The (Zr_Hf + In_Hf) complex in baddeleyite-type hafnium oxide (charge +1, spin 1, about C1 symmetry, nucleus: O with 2 Hf at 2.07 to 2.11 Å and 1 O at 2.32 Å, 2.98 Å from the atom with the most spin) was studied in DD-PBE0 on HSE06 geometries, where its isotropic ¹⁷O hyperfine coupling a equals -22.7 MHz, its axial ¹⁷O hyperfine coupling b (A∥ = a + 2b) equals -47.1 MHz, its quadrupole coupling eQVzz/h of ¹⁷O equals -11.1 MHz and its net spin on the atom (in its Voronoi cell) equals 0.604 electrons.
Within DD-PBE0 on HSE06 geometries, the (C_O + Al_Zr) complex in monoclinic zirconia (space group P2_1/c) (charge 0, spin 1/2, on the O site with 3 Zr at a mean 2.09 Å, about C1 symmetry, nucleus: O with 3 Zr at 2.10 to 2.19 Å, 2.76 Å from the atom with the most spin) (remark: this charge is never the stable one) is found to have an isotropic ¹⁷O hyperfine coupling a of -13.5 MHz, an axial ¹⁷O hyperfine coupling b (A∥ = a + 2b) of -5.42 MHz, a quadrupole coupling eQVzz/h of ¹⁷O of 0.64 MHz and a net spin on the atom (in its Voronoi cell) of 0.036 electrons.